- Cl1 F2 Pu1 (space group No. 63): r2SCAN meta-GGA net magnetic moment 1.25 μB/atom